DFT results

According to SevenNet-l3i5 (machine-learned potential), IrNi3Si4 (space group Pmc21) (remark: without LO-TO splitting) has a highest zone-center phonon of 392 cm⁻¹.
At the PBEsol level, NbZr2O6 (space group I4/mmm, tetragonal) (biaxially strained by +1.2% in the (110) plane) shows a lattice constant a of 3.574 Å, a lattice constant c of 15.18 Å, a density of 6.362 g/cm³, a mean distance to the nearest neighbour of 2.181 Å, a shortest distance from Zr to its first shell of neighbours of 2.198 Å and a longest distance from Zr to its first shell of neighbours of 2.203 Å.
According to PBE, BAlN2 (space group P-6m2, hexagonal) has a calculated smallest direct gap of 2.906 eV.
According to optB88-vdW, graphite (carbon) (space group P63/mmc, hexagonal) has a lowest optical phonon at the zone centre (negative if imaginary) of 60.40 cm⁻¹.
According to WC, LiIr6P4 (space group P-6m2, hexagonal) (lattice fixed to that of LiCo6P4) has a calculated band gap of 0.0 eV.
According to mBJ, Cd3Ga2O6 (space group R3m, rhombohedral) has a calculated smallest direct gap of 1.051 eV.
At the PBE+D3 level, Cu2GaAlO4 (space group P2/m, monoclinic) (under 5 GPa pressure) (remark: doubtful) shows a hole mass (harmonic mean over directions) of 1.064 m_e.
At the GLLB-SC level, BN (space group P63/mmc) (+1% biaxial strain in the (0001) plane, other dimensions held) (remark: doubtful) shows a hole mass (harmonic mean over directions) of 2.022 m_e.
At the LDA level, Ti3WIrCu5 (space group Amm2, orthorhombic) shows a density of states within about 0.2 eV of the Fermi level of 0.677 states/eV per atom.
According to r2SCAN, B2 AuZn (space group Pm-3m, cubic) (biaxially strained by +2% in the (001) plane) (remark: doubtful) has an energy relative to the unstrained cell of -1.276 meV/atom.
At the HSE06@PBE level, Ga4Al2P5Sb (space group Cm, monoclinic) (biaxially strained by -1.6% in the (010) plane) shows a calculated band gap of 1.3 eV.
According to MACE-MPA-0 (machine-learned potential), CaRuO2S (space group P4/mmm, tetragonal) has a shear modulus (Hill average) of 30.76 GPa, a Young's modulus (Hill average) of 82.18 GPa, an elastic constant C11 of 245.9 GPa, an elastic constant C12 of 154.6 GPa, an elastic constant C13 of 40.24 GPa and an elastic constant C33 of 55.01 GPa.
At the rev-vdW-DF2 level, Mo3SnS8 (space group P-6m2, hexagonal) shows a volume of 19 Å³ per atom.
According to PBE, HfTaMoC3 (space group C2/c) (+2% uniaxial strain along [010], other dimensions held) has a density of states within about 0.4 eV of the Fermi level of 0.410 states/eV per atom, an energy relative to the unstrained cell of 7.192 meV/atom and a uniaxial stress, positive in tension of 9.849 GPa.
At the LDA level, a sheet of SnGeSeTe (-1.6% uniaxial strain in its plane, at right angles to a shortest lattice vector) shows an energy relative to the unstrained cell of 0.760 meV/atom and a uniaxial stress, positive in tension of -0.302 N/m.
According to PBE, V4Co11Si5 (space group R-3m) has a formation energy of -0.4 eV per atom.
According to PBE+D3(BJ), Cd3SSeTe (space group Cm, monoclinic) (Cm chemical order, 57% hetero-pairs) has an energy relative to the Cm order with 71% unlike pairs of 1.805 meV/atom.
At the PBEsol level, CdZnO2 (space group R3m, rhombohedral) shows a bulk modulus of 118 GPa.
At the PBEsol level, V2InC (space group P63/mmc, hexagonal) (biaxially strained by +3% in the (0001) plane) shows a volume of 13 Å³ per atom.
According to PBE, CoAgTe4 (space group P21/c, monoclinic) has a density of states within about 0.4 eV of the Fermi level of 0.516 states/eV per atom.
According to LDA, PbTaCSn (space group P3m1) (remark: doubtful: it includes the strain energy of another functional's geometry) has a formation energy of 0.6 eV per atom.
According to PET-OMat-S (machine-learned potential), Hg3BN3 (space group P4/mmm, tetragonal) has a volume of 15 Å³ per atom.
According to PBEsol, Zn4GeSiO8 (space group I-4) (+0.75% uniaxial strain along [001]) has an energy relative to the unstrained cell of 0.086 meV/atom and a uniaxial stress, positive in tension of 0.552 GPa.
According to MACE-MPA-0 (machine-learned potential), a free-standing 2D crystal of gallium selenide (in-plane uniaxial ε = +3%, ⊥ shortest lattice translation, other dimensions kept constant) has an energy relative to the unstrained cell of 5.905 meV/atom and a uniaxial stress, positive in tension of 1.942 N/m.
According to r2SCAN, Sn6SSe3Te2 (space group C2/m, monoclinic) (biaxially strained by -1.2% in the (001) plane) has an energy relative to the unstrained cell of 2.343 meV/atom and a mean in-plane stress, positive in tension of -1.081 GPa.
According to r2SCAN, AuSn2Sb2 (space group C222, orthorhombic) has a volume of 26 Å³ per atom.
At the optB88-vdW level, HfSnP2I2 (space group Pm) shows a volume of 31 Å³ per atom.
According to PBEsol, sulvanite Cu3NbTe4 (space group P-43m) has a static dielectric constant of 11.
According to LDA, indium antimonide (space group P4/nmm, tetragonal) (lattice fixed to that of InBi) (remark: doubtful) has a density of states at the Fermi level of 0.341 states/eV per atom and a mean Fermi velocity of 5.490 10⁵ m/s.
At the revPBE level, Ga5BP6 (space group Cm) shows an electron effective mass of 0.31 electron masses.
At the PET-OMat-S (machine-learned potential) level, ZrTiO4 (space group C2/m) (+1.5% biaxial strain in the (010) plane) shows a volume of 14 Å³ per atom.
At the r2SCAN level, BaPbSn2O6 (space group P4/mmm, tetragonal) (uniaxial strain ε = +0.5% along [001]) shows an electron effective mass of 0.25 electron masses.